formula, case, theory, remark, result
hydroxylated α-cristobalite SiO2(101) with 4.9 single silanols per nm², "reaction O-Hf(OEt)3* + H2O → O-Hf(OH)(OEt)2* + EtOH (co-reactant's ligand exchange; following O-H* + Hf(OEt)4 → O-Hf(OEt)3* + EtOH; the grafted Hf is bonded to one O and one OH of the surface), 1.63 nm² surface cell", r2SCAN+rVV10, not checked against measurements, "adsorption energy before reaction (negative if bound) -0.92 eV; reaction energy (from the separated reactants to the separated products) 0.49 eV; reaction energy (from the separated reactants to the separated products, at the best site found) 0.10 eV; reaction energy (from the separated reactants to the adsorbed products, before desorption) -0.72 eV; desorption energy of the gaseous product 1.21 eV"
(111) surface of silicon with one H atop every top-layer Si atom, "etch step (*Si)GeCl3 + Cl2(g) → *SiCl + GeCl4(g) (Cl2 breaking the last Ge-Si back bond), 1.15 nm² surface cell", r2SCAN+rVV10, not checked against measurements, adsorption energy before reaction (negative if bound) -0.27 eV; reaction energy (from the separated reactants to the separated products) -2.64 eV
β-Si3N4(0001) with 6.0 NH2 and 6.0 NH per nm², "reaction N-H* + SiH2I2 → N-SiH2I* + HI (first ligand exchange), 1.50 nm² cell", r2SCAN+rVV10, not checked against measurements, "adsorption energy before reaction (negative if bound) -0.64 eV; reaction energy (from the separated reactants to the separated products) -0.16 eV; reaction energy (from the separated reactants to the adsorbed products, before desorption) -1.02 eV; desorption energy of the gaseous product 0.86 eV"
H-terminated Si(001)-(2×1), "reaction GeH4(g) + H* → GeH3* + H2(g) (exchange with a surface group; the molecule's Ge atom gives one of its own H atoms to the leaving group, and takes the surface's) at a surface Ge atom next to Si, 2.36 nm² surface cell", rev-vdW-DF2//r2SCAN+rVV10, not checked against measurements, "adsorption energy before reaction (negative if bound) -0.19 eV; reaction energy (from the separated reactants to the separated products) -0.48 eV; reaction energy (from the separated reactants to the adsorbed products, before desorption) -0.51 eV; desorption energy of the gaseous product 0.03 eV"